Calculated properties

## Zr12PdZn3 (P4/mmm)
r2SCAN results
reflectance (450 nm): 55 %
reflectance (550 nm): 63 %
reflectance (633 nm): 66 %
reflectance (650 nm): 66 %

## Pt5CuZn6 (Cmmm)
r2SCAN results
reflectance (450 nm): 50 %
reflectance (550 nm): 57 %
reflectance (633 nm): 62 %
reflectance (650 nm): 64 %

## AuGeS (Amm2)
r2SCAN results
reflectance (450 nm): 39 %
reflectance (550 nm): 33 %
reflectance (633 nm): 24 %
reflectance (650 nm): 26 %

## AuZn3 (P63/mmc)
r2SCAN results
reflectance (450 nm): 69 %
reflectance (550 nm): 61 %
reflectance (633 nm): 51 %
reflectance (650 nm): 49 %

## TiW4B6 (Cmmm)
r2SCAN results
reflectance (450 nm): 51 %
reflectance (550 nm): 59 %
reflectance (633 nm): 64 %
reflectance (650 nm): 65 %

## Mg3Rh3Zn2B (P-62m)
r2SCAN results
reflectance (450 nm): 51 %
reflectance (550 nm): 48 %
reflectance (633 nm): 52 %
reflectance (650 nm): 53 %

## ThSc4Mg3 (P4/mmm)
r2SCAN results
reflectance (450 nm): 64 %
reflectance (550 nm): 62 %
reflectance (633 nm): 61 %
reflectance (650 nm): 61 %

## La2Pd2SbAs (P-6m2)
r2SCAN results
reflectance (450 nm): 39 %
reflectance (550 nm): 45 %
reflectance (633 nm): 49 %
reflectance (650 nm): 50 %

## fluorite-type PtSn2 (Fm-3m)
r2SCAN results
reflectance (450 nm): 61 %
reflectance (550 nm): 61 %
reflectance (633 nm): 58 %
reflectance (650 nm): 56 %

## Mg3BiN (C2/m)
r2SCAN results
reflectance (450 nm): 49 %
reflectance (550 nm): 52 %
reflectance (633 nm): 53 %
reflectance (650 nm): 54 %

## BaRhInGe (P4/nmm)
r2SCAN results
reflectance (450 nm): 45 %
reflectance (550 nm): 47 %
reflectance (633 nm): 55 %
reflectance (650 nm): 56 %

## Nb2PdPt6 (C2/m)
r2SCAN results
reflectance (450 nm): 61 %
reflectance (550 nm): 58 %
reflectance (633 nm): 61 %
reflectance (650 nm): 61 %